Formula; Space group; System; Method; net magnetization [μB/atom]
intermetallic TiAuCu2; P4/mmm, No. 123; -2% biaxial strain in the (001) plane; PBEsol; 0.14
CrNb2CN2; Immm; +3.6% biaxial strain in the (001) plane, other dimensions held; PBEsol; 0.37